{"formula": "Sc2O2Se", "sg": "P63/mmc, no. 194", "case": "(10-10)-oriented surface", "xc": "HSE06, with the vacuum from r²SCAN", "HSE06 electron affinity [eV]": 3.48, "HSE06 ionisation potential (IP) [eV]": 5.66}